First-principles data

Q: What does DFT-HSE06 give for Li2Mg3BeIn2Te8 in P-4?
A: The theoretical band gap in the presence of spin-orbit coupling is 2.33 eV.

Q: What does r²SCANh give for Zn15PdSn8O32 in Cmm2?
A: The theoretical band gap in the presence of spin-orbit coupling is 1.90 eV, the ρ is 6.51 g/cm³ and the energy relative to competing phases is 55 meV/atom.

Task: estimate the HSEsol result for Na20Ag4PbGe7Se28 in P1.
Answer: theoretical band gap in the presence of spin-orbit coupling 1.72 eV, ρ 4.15 g/cm³ and energy relative to competing phases 11 meV/atom

Task: estimate the r²SCANh result for In16Ga15Si2P31 in Pm.
Answer: theoretical band gap in the presence of spin-orbit coupling 0.66 eV, ρ 4.44 g/cm³ and energy relative to competing phases 53 meV/atom

Q: What does r²SCANh give for Ti15Sn4WO40 in P1?
A: The theoretical band gap in the presence of spin-orbit coupling is 1.10 eV and the energy relative to competing phases is 37 meV/atom.

Task: estimate the r²SCANh result for Zn15Sn16GeO48 in R3.
Answer: theoretical band gap in the presence of spin-orbit coupling 1.23 eV, ρ 6.88 g/cm³ and energy relative to competing phases 64 meV/atom

Q: What does r²SCAN+rVV10 give for GeSi15C16 in Pm?
A: The theoretical band gap in the presence of spin-orbit coupling is 2.41 eV.

Task: estimate the r²SCANh result for K12PdTi11S30 in P1.
Answer: theoretical band gap in the presence of spin-orbit coupling 1.30 eV, ρ 2.62 g/cm³ and energy relative to competing phases 47 meV/atom

Q: What does DFT-HSE06 give for CuAu7(SeO3)8 in P-1?
A: The theoretical band gap in the presence of spin-orbit coupling is 0.76 eV.

Task: estimate the r²SCANh result for Ag16BiAl7B8Se32 in P-4.
Answer: theoretical band gap in the presence of spin-orbit coupling 1.71 eV

Q: What does DFT-HSE06 give for Zn5Sn2Si3N10 in I-4?
A: The theoretical band gap in the presence of spin-orbit coupling is 3.08 eV.

Task: estimate the r²SCANh result for Ca15PoS14 in Immm.
Answer: theoretical band gap in the presence of spin-orbit coupling 1.84 eV, ρ 2.92 g/cm³ and energy relative to competing phases 27 meV/atom

Task: estimate the DFT-HSE06 result for Gd16ScAl15O47 in P1.
Answer: theoretical band gap in the presence of spin-orbit coupling 2.82 eV

Task: estimate the r²SCAN+U result for Rb6Fe6SnSi17O48 in P1.
Answer: theoretical band gap in the presence of spin-orbit coupling 3.59 eV

Task: estimate the r²SCANh result for AuCd16Ge8Si8P31 in P1.
Answer: theoretical band gap in the presence of spin-orbit coupling 1.27 eV, ρ 4.47 g/cm³ and energy relative to competing phases 20 meV/atom

Task: estimate the DFT-r2SCAN result for Cs20Li2Cu8GeNb8MoTe40 in C2.
Answer: theoretical band gap in the presence of spin-orbit coupling 0.47 eV